Task: estimate the DFT (r2SCAN) result for monoclinic K2LuCO7P (P21/m).
Answer: theoretical bandgap energy 5.05 eV